Calculated properties

ordered Ga<sub>0.5</sub>Al<sub>0.5</sub>P (P-4m2), +1.5% uniaxial strain along [001], other dimensions held | DFT-PBEsol | average nearest-neighbor distance: 2.373 Å | shortest bond length from Al to its first coordination sphere: 2.376 Å | maximum distance from Al to its first-shell neighbors: 2.376 Å
TiMoCN (P3m1), on the lattice of ZrMoCN | DFT (LDA) | average nearest-neighbor distance: 2.192 Å | mean Ti-site bond distance (CN = 6): 2.238 Å
cubic SrHfO3 (Pm-3m) | DFT-PBEsol (remark: doubtful) | average nearest-neighbor distance: 2.218 Å
TiCrC2 (R-3m), +1.5% biaxial strain in the (0001) plane, other dimensions held | DFT-PBEsol | average nearest-neighbor distance: 2.078 Å | shortest bond length from Ti to its first coordination sphere: 2.134 Å | maximum distance from Ti to its first-shell neighbors: 2.134 Å